the reaction CH3CH2I* → CH2CH2I* + H* on Ir(111) precovered with 1.9 hfac per nm², 1.61 nm² cell, hfac: hexafluoroacetylacetonate / r2SCAN+rVV10//rev-vdW-DF2 (remark: the same calculation in rev-vdW-DF2 missed its lab check on clean surfaces' barriers; any barrier to entering the layer is left out) / transition-state energy referenced to the vapour-phase reactant -0.77 eV